Computed values

Co₂NbS₁₂Ta₅ (P321, trigonal) / DFT-PBEsol / mass per unit volume 7.790 g cm⁻³ / average distance from each atom to its closest neighbor 2.333 Å / lattice constant a 5.671 Å / lattice constant c 11.48 Å / mean interatomic distance between tantalum and its 6 nearest neighbouring atoms 2.460 Å / mean interatomic distance between niobium and its 6 nearest neighbouring atoms 2.462 Å
ordered PdTe₀.₅Se₁.₅ (P2₁, monoclinic) / DFT-PBEsol / mass per unit volume 7.825 g cm⁻³ / average distance from each atom to its closest neighbor 2.562 Å / lattice constant a 6.258 Å / unit cell dimension b 6.250 Å / lattice constant c 6.266 Å / conventional unit-cell parameter β 90.95 degrees
ordered Sc₀.₅Al₀.₅N (P4/mmm, tetragonal) / DFT-PBE / mass per unit volume 4.075 g cm⁻³ / average distance from each atom to its closest neighbor 2.164 Å / mean interatomic distance between scandium and its 6 nearest neighbouring atoms 2.167 Å / mean interatomic distance between aluminum and its 6 nearest neighbouring atoms 2.167 Å
Al₉Ta₂Ti (C2/m, monoclinic) / DFT-PBEsol / mass per unit volume 5.793 g cm⁻³ / average distance from each atom to its closest neighbor 2.697 Å / lattice constant a 9.351 Å / unit cell dimension b 3.822 Å / lattice constant c 11.46 Å / conventional unit-cell parameter β 114.0 degrees
C₅GeSi₅Sn (Cm, monoclinic) / DFT-PBEsol / mass per unit volume 4.277 g cm⁻³ / average distance from each atom to its closest neighbor 1.947 Å / lattice constant a 11.00 Å / unit cell dimension b 3.233 Å / lattice constant c 9.467 Å / conventional unit-cell parameter β 115.4 degrees
Ge₄HfPt₄Zr₃ (P-43m, cubic) / DFT-PBEsol / mass per unit volume 11.01 g cm⁻³ / average distance from each atom to its closest neighbor 2.649 Å / lattice constant a 6.124 Å / mean interatomic distance between zirconium and its 4 nearest neighbouring atoms 2.655 Å / mean interatomic distance between hafnium and its 4 nearest neighbouring atoms 2.643 Å
ordered Ba₀.₅Sr₀.₅Cl₂ (P4/mmm, tetragonal) / DFT-PBEsol / mass per unit volume 3.442 g cm⁻³ / average distance from each atom to its closest neighbor 3.036 Å / mean interatomic distance between strontium and its 8 nearest neighbouring atoms 3.023 Å / mean interatomic distance between barium and its 8 nearest neighbouring atoms 3.104 Å
AlGa₃In₂Sb₆ (P31m, trigonal) / DFT-PBEsol / mass per unit volume 5.414 g cm⁻³ / average distance from each atom to its closest neighbor 2.676 Å / lattice constant a 7.631 Å / lattice constant c 7.275 Å / mean interatomic distance between indium and its 4 nearest neighbouring atoms 2.793 Å / mean interatomic distance between aluminum and its 4 nearest neighbouring atoms 2.645 Å
ordered Al₀.₇₅In₀.₂₅P (P-43m, cubic) / DFT-PBEsol / mass per unit volume 3.076 g cm⁻³ / average distance from each atom to its closest neighbor 2.395 Å / lattice constant a 5.567 Å / mean interatomic distance between indium and its 4 nearest neighbouring atoms 2.514 Å / mean interatomic distance between aluminum and its 4 nearest neighbouring atoms 2.378 Å
CoRu₂Si₆ (Immm, orthorhombic) / DFT-PBEsol / mass per unit volume 5.753 g cm⁻³ / average distance from each atom to its closest neighbor 2.301 Å / lattice constant a 3.684 Å / unit cell dimension b 6.120 Å / lattice constant c 11.00 Å / mean interatomic distance between ruthenium and its 8 nearest neighbouring atoms 2.472 Å
MnCdV2O7 (C2) / DFT-PBE / mass per unit volume 4.224 g cm⁻³ / average distance from each atom to its closest neighbor 1.801 Å / lattice constant a 7.013 Å / unit cell dimension b 8.822 Å / lattice constant c 4.997 Å / conventional unit-cell parameter β 104.2 degrees
InGaScAlO6 (Cm) / DFT-PBE / mass per unit volume 4.791 g cm⁻³ / average distance from each atom to its closest neighbor 1.882 Å / lattice constant a 12.99 Å / unit cell dimension b 3.200 Å / lattice constant c 6.007 Å / conventional unit-cell parameter β 101.9 degrees
TiVMo2S8 (P-1) / rVV10 / mass per unit volume 4.114 g cm⁻³ / average distance from each atom to its closest neighbor 2.413 Å / lattice constant a 6.598 Å / unit cell dimension b 6.599 Å / lattice constant c 6.721 Å / mean interatomic distance between vanadium and its 6 nearest neighbouring atoms 2.398 Å
Ti3F6Br4Cl2 (C2/m) / PBE+D3(BJ) / mass per unit volume 2.972 g cm⁻³ / average distance from each atom to its closest neighbor 2.108 Å / lattice constant a 8.727 Å / unit cell dimension b 15.84 Å / lattice constant c 5.520 Å / conventional unit-cell parameter β 108.4 degrees
C₃N₂Nb₄ (C2/m, monoclinic) / DFT-PBE / mass per unit volume 6.340 g cm⁻³ / average distance from each atom to its closest neighbor 2.075 Å / lattice constant a 10.41 Å / unit cell dimension b 4.118 Å / lattice constant c 7.146 Å / conventional unit-cell parameter β 131.8 degrees
CuAu-ordered Ga2AsP (P-4m2) / DFT-PBE / mass per unit volume 4.583 g cm⁻³ / average distance from each atom to its closest neighbor 2.420 Å / mean interatomic distance between phosphorus and its 4 nearest neighbouring atoms 2.405 Å / mean interatomic distance between arsenic and its 4 nearest neighbouring atoms 2.465 Å
HfN₁₂Nb₆Ta₄Zr (Cm, monoclinic) / DFT-PBEsol / mass per unit volume 11.21 g cm⁻³ / average distance from each atom to its closest neighbor 2.182 Å / lattice constant a 5.961 Å / unit cell dimension b 11.02 Å / lattice constant c 7.893 Å / conventional unit-cell parameter β 100.9 degrees
BaHf₂O₆Sr (Fm-3m, cubic) / DFT-PBE / mass per unit volume 7.782 g cm⁻³ / average distance from each atom to its closest neighbor 2.256 Å / lattice constant a 8.333 Å / mean interatomic distance between hafnium and its 6 nearest neighbouring atoms 2.083 Å
AuPb₈Pd (C222, orthorhombic) / DFT-PBEsol / mass per unit volume 11.83 g cm⁻³ / average distance from each atom to its closest neighbor 2.887 Å / lattice constant a 6.752 Å / unit cell dimension b 12.11 Å / lattice constant c 6.736 Å / mean interatomic distance between gold and its 8 nearest neighbouring atoms 2.968 Å
Na4Au2SbAs (Amm2) / DFT-PBE / mass per unit volume 5.686 g cm⁻³ / average distance from each atom to its closest neighbor 2.830 Å / lattice constant a 5.947 Å / unit cell dimension b 9.161 Å / lattice constant c 7.317 Å / mean interatomic distance between antimony and its 2 nearest neighbouring atoms 2.695 Å
InGa3As2Sb2 (P3m1) / DFT-PBE / mass per unit volume 5.241 g cm⁻³ / average distance from each atom to its closest neighbor 2.600 Å / lattice constant a 4.292 Å / lattice constant c 14.25 Å / mean interatomic distance between gallium and its 4 nearest neighbouring atoms 2.616 Å / mean interatomic distance between indium and its 4 nearest neighbouring atoms 2.741 Å
CdCl₈Li₆ (Fm-3m, cubic) / DFT-PBE / mass per unit volume 2.547 g cm⁻³ / average distance from each atom to its closest neighbor 2.613 Å / lattice constant a 10.45 Å / mean interatomic distance between lithium and its 6 nearest neighbouring atoms 2.613 Å
NbS₈W₃ (Pm, monoclinic) / r2SCAN+D3(BJ) / mass per unit volume 6.729 g cm⁻³ / average distance from each atom to its closest neighbor 2.417 Å / lattice constant a 5.759 Å / unit cell dimension b 3.251 Å / lattice constant c 11.94 Å / conventional unit-cell parameter β 95.74 degrees
AsCa₂Cd₂Cl₂P (Pmm2, orthorhombic) / DFT-PBE / mass per unit volume 3.506 g cm⁻³ / average distance from each atom to its closest neighbor 2.682 Å / mean interatomic distance between arsenic and its 5 nearest neighbouring atoms 2.852 Å / mean interatomic distance between phosphorus and its 5 nearest neighbouring atoms 2.798 Å
C₈GeSi₆Sn (Cm, monoclinic) / DFT-PBE / mass per unit volume 4.133 g cm⁻³ / average distance from each atom to its closest neighbor 1.910 Å / lattice constant a 20.93 Å / unit cell dimension b 3.183 Å / lattice constant c 5.520 Å / conventional unit-cell parameter β 95.06 degrees
ordered InSe₀.₂₅S₀.₇₅ (R3m, rhombohedral) / PBE+D3(BJ) / mass per unit volume 4.879 g cm⁻³ / average distance from each atom to its closest neighbor 2.567 Å / lattice constant a 3.926 Å / lattice constant c 48.53 Å / mean interatomic distance between selenium and its 3 nearest neighbouring atoms 2.633 Å / mean interatomic distance between sulfur and its 3 nearest neighbouring atoms 2.544 Å
BST50 (BaSrTi₂O₆) (R3m, rhombohedral) / DFT-PBE / mass per unit volume 5.350 g cm⁻³ / average distance from each atom to its closest neighbor 2.055 Å / lattice constant a 5.664 Å / lattice constant c 13.96 Å / mean interatomic distance between barium and its 12 nearest neighbouring atoms 2.840 Å / mean interatomic distance between strontium and its 12 nearest neighbouring atoms 2.842 Å
As₃P₃PbSn₂Zn₃ (Pmm2, orthorhombic) / DFT-PBE / mass per unit volume 5.268 g cm⁻³ / average distance from each atom to its closest neighbor 2.478 Å / mean interatomic distance between phosphorus and its 4 nearest neighbouring atoms 2.509 Å / mean interatomic distance between arsenic and its 4 nearest neighbouring atoms 2.576 Å
KAlGeO4 (P63) / DFT-PBE / mass per unit volume 3.009 g cm⁻³ / average distance from each atom to its closest neighbor 1.935 Å / lattice constant a 5.318 Å / lattice constant c 9.132 Å / mean interatomic distance between potassium and its 9 nearest neighbouring atoms 3.033 Å
Al2In2PAs3 (Pmm2) / DFT-PBE / mass per unit volume 4.378 g cm⁻³ / average distance from each atom to its closest neighbor 2.499 Å / lattice constant a 4.157 Å / unit cell dimension b 8.347 Å / lattice constant c 5.895 Å / mean interatomic distance between indium and its 4 nearest neighbouring atoms 2.629 Å
CdMg₂O₈Zn₅ (P1, triclinic) / DFT-r2SCAN / mass per unit volume 5.172 g cm⁻³ / average distance from each atom to its closest neighbor 1.980 Å / lattice constant a 5.261 Å / unit cell dimension b 6.580 Å / lattice constant c 6.586 Å / mean interatomic distance between zinc and its 4 nearest neighbouring atoms 1.987 Å
Li₂NaO₂Rb (Pmn2₁, orthorhombic) / DFT-PBEsol / mass per unit volume 2.720 g cm⁻³ / average distance from each atom to its closest neighbor 2.102 Å / lattice constant a 3.439 Å / unit cell dimension b 6.106 Å / lattice constant c 8.975 Å / mean interatomic distance between rubidium and its 18 nearest neighbouring atoms 3.213 Å